First-principles data

At the HSE06 hybrid DFT level, TaNb<sub>2</sub>W<sub>2</sub>V in Cmmm shows a mean density of states in a window of roughly ±0.2 eV centred on E<sub>F</sub> of 0.795 states/eV per atom.
At the HSE06 hybrid DFT level, Ba<sub>2</sub>Au<sub>3</sub>Si in Pmm2 shows a mean density of states in a window of roughly ±0.2 eV centred on E<sub>F</sub> of 0.410 states/eV per atom.
At the r2SCAN meta-GGA level, HfIrPdIn in F-43m shows a mean density of states in a window of roughly ±0.2 eV centred on E<sub>F</sub> of 0.544 states/eV per atom, an average electron speed at the Fermi level of 5.133 10⁵ m/s, an orientationally averaged unscreened plasma frequency of 4.896 eV and a direction-averaged resistivity scaling figure of merit (ρ<sub>0λ</sub>) of 11.75 10⁻¹⁶ Ω m².
According to PBEsol+SOC, CuTiF<sub>6</sub> in Fm-3m has a mean density of states in a window of roughly ±0.2 eV centred on E<sub>F</sub> of 0.447 states/eV per atom, a largest local spin magnetic moment μ<sub>spin</sub> of 0.770 μB and a largest absolute orbital contribution to an atom's magnetic moment of 0.120 μB.
According to HISS+SOC, Ti2Cd in I4/mmm (on the lattice of Ti2Ir) has a mean density of states in a window of roughly ±0.2 eV centred on E<sub>F</sub> of 0.357 states/eV per atom and an average electron speed at the Fermi level of 5.535 10⁵ m/s.
At the r2SCAN-L level, ZrSn2Se4Te2 in P3m1 (+1.5% biaxial strain in the (0001) plane, other dimensions held) shows a mean density of states in a window of roughly ±0.2 eV centred on E<sub>F</sub> of 0.106 states/eV per atom.
At the HSE06 hybrid DFT level, BaMgGa<sub>3</sub> in I-4m2 shows a mean density of states in a window of roughly ±0.2 eV centred on E<sub>F</sub> of 0.289 states/eV per atom, a VRH shear modulus G of 35.39 GPa, a Hill-averaged Young's modulus of 84.11 GPa, an elastic constant C<sub>11</sub> of 79.75 GPa, an elastic constant C<sub>12</sub> of 28.82 GPa and an elastic constant C<sub>13</sub> of 26.66 GPa.
At the HSE06 hybrid DFT level, MnP-type VS (-0.5% biaxial strain parallel to (001)) shows a mean density of states in a window of roughly ±0.2 eV centred on E<sub>F</sub> of 0.413 states/eV per atom, an elastic strain energy of 0.663 meV/atom and an avg. in-plane stress (+ = tension) of -1.465 GPa.
At the WC level, Ta<sub>3</sub>Au<sub>2</sub> in I4/mmm shows a mean density of states in a window of roughly ±0.2 eV centred on E<sub>F</sub> of 0.607 states/eV per atom.
According to HSE06 hybrid DFT, OsSi2 in Fm-3m has a mean density of states in a window of roughly ±0.2 eV centred on E<sub>F</sub> of 0.599 states/eV per atom, an average electron speed at the Fermi level of 7.007 10⁵ m/s, an elastic constant C<sub>11</sub> of 178.5 GPa, an elastic constant C<sub>12</sub> of 219.5 GPa and an elastic constant C<sub>44</sub> of -43.33 GPa.
According to r2SCAN meta-GGA, Zr<sub>4</sub>AlSiN<sub>2</sub> in P-6m2 has a mean density of states in a window of roughly ±0.2 eV centred on E<sub>F</sub> of 0.375 states/eV per atom.
At the SCAN+rVV10 level, ordered Si<sub>0.5</sub>Ge<sub>0.125</sub>Sn<sub>0.375</sub> in Pmm2 (at 1 GPa) shows a mean density of states in a window of roughly ±0.2 eV centred on E<sub>F</sub> of 0.024 states/eV per atom.
According to rev-vdW-DF2, TaTiSi2 in Amm2 has a mean density of states in a window of roughly ±0.2 eV centred on E<sub>F</sub> of 0.586 states/eV per atom and an average electron speed at the Fermi level of 3.934 10⁵ m/s.
At the PBEsol+SOC level, Hf<sub>5</sub>Ni in P4/mmm (fixed Hf<sub>5</sub>Pd cell) shows a mean density of states in a window of roughly ±0.2 eV centred on E<sub>F</sub> of 1.112 states/eV per atom.
As measured, unstrained MnGaGe (Cu2Sb type, P4/nmm) has an ordered moment of 1.66 μB (for Mn, M(I) site). At the r2SCAN+SOC level, MnGaGe in P4/nmm (-3.6% biaxial strain parallel to (100)) shows a mean density of states in a window of roughly ±0.2 eV centred on E<sub>F</sub> of 0.494 states/eV per atom, a largest local spin magnetic moment μ<sub>spin</sub> of 3.016 μB and a largest absolute orbital contribution to an atom's magnetic moment of 0.015 μB.
According to PBEsol+U, GdCuMnGe2 in I-4m2 (-3.6% biaxial strain in the (100) plane, other dimensions held) has a mean density of states in a window of roughly ±0.2 eV centred on E<sub>F</sub> of 0.529 states/eV per atom, a spin polarization ratio near the Fermi energy of -23.40 % and a largest local spin magnetic moment μ<sub>spin</sub> of 6.958 μB.
At the BEEF-vdW level, Ir<sub>2</sub>Rh in Immm shows a mean density of states in a window of roughly ±0.2 eV centred on E<sub>F</sub> of 1.089 states/eV per atom and an average electron speed at the Fermi level of 5.058 10⁵ m/s.
At the DFT-LDA level, Ti<sub>4</sub>InSnC<sub>2</sub> in P-6m2 (fixed Ti<sub>4</sub>InAlC<sub>2</sub> cell) shows a mean density of states in a window of roughly ±0.2 eV centred on E<sub>F</sub> of 0.383 states/eV per atom.
According to optB86b-vdW, ZrIr<sub>2</sub>SSe<sub>5</sub> in Cm (at 4.5 GPa) has a mean density of states in a window of roughly ±0.2 eV centred on E<sub>F</sub> of 0.463 states/eV per atom.
According to MS-PBEl, Nb<sub>5</sub>Cr in Cmmm has a mean density of states in a window of roughly ±0.2 eV centred on E<sub>F</sub> of 1.234 states/eV per atom.
According to r2SCAN meta-GGA, Co<sub>2</sub>Ni<sub>2</sub>GeSi in P4mm (fixed Pd<sub>2</sub>Ni<sub>2</sub>GeSi cell) (remark: doubtful: the cells may be in different spin or electronic states, so their differences needn't come from the stated change) has a mean density of states in a window of roughly ±0.2 eV centred on E<sub>F</sub> of 0.265 states/eV per atom and a spin polarization ratio near the Fermi energy of -11.76 %.
At the WC level, ordered CdS<sub>0.2</sub>Se<sub>0.8</sub> in I4/mmm shows a mean density of states in a window of roughly ±0.2 eV centred on E<sub>F</sub> of 0.290 states/eV per atom.
At the DFT-LDA level, RhCu in P4/mmm shows a mean density of states in a window of roughly ±0.2 eV centred on E<sub>F</sub> of 1.660 states/eV per atom, an average electron speed at the Fermi level of 3.004 10⁵ m/s, a largest local spin magnetic moment μ<sub>spin</sub> of 0.000 μB, an orientationally averaged unscreened plasma frequency of 7.035 eV, a free-carrier plasma energy in the ab plane of 7.484 eV and an intraband plasma frequency ω<sub>p</sub> (E ∥ c) of 6.036 eV.
At the DFT-LDA level, TiRuIrIn in F-43m shows a mean density of states in a window of roughly ±0.2 eV centred on E<sub>F</sub> of 0.168 states/eV per atom and an average electron speed at the Fermi level of 2.788 10⁵ m/s.